DFT results

Ca3EuSn8 [P-3m1] by r²SCAN => c13 25.07 GPa, c33 48.14 GPa, c44 27.48 GPa, frequency of the highest optical mode at Γ in the computed cell 172.2 cm^-1, maximum atom-resolved spin moment 6.979 Bohr magnetons, formation energy referenced to the P-3m1 phases of CaSn2 and EuSn2 0.055 meV per atom
In4Al2AsPSb4 [C2] by PBEsol (remark: doubtful: the gap is so narrow that the bands may be crossed or inverted) => calculated band gap 0.05 eV
KCdSbCl6 [P312], -3% biaxial (0001) strain at constant perpendicular cell length by PBEsol (remark: without LO-TO splitting) => maximum zone-center phonon frequency (no LO-TO splitting) 256 cm^-1
Mg2La2Ag2Si3Ge [C2] by PBEsol => B0 82 GPa
Na2SrAsF [P4/mmm] by r²SCAN => mean atomic volume 21.0 A^3/atom
Co7Al [Fm-3m], uniaxial [001] strain of -0.75% by PET-OMat-S (machine-learned potential) => lowest q = 0 optical phonon frequency ν_opt (minus sign if imaginary) 89.01 cm^-1
ScPtNiZn [I-4m2] by r²SCAN => lowest q = 0 optical phonon frequency ν_opt (minus sign if imaginary) 132.9 cm^-1
CaMnBr5Cl [P1] by rVV10 => Hill shear modulus 6.26 GPa, E_Hill 16.52 GPa, frequency of the highest optical mode at Γ in the computed cell 291.6 cm^-1, maximum atom-resolved spin moment 2.913 Bohr magnetons, formation energy referenced to the C2 phases of CaMnCl6 and CaMnBr6 -4.636 meV per atom, VRH Poisson's ratio 0.319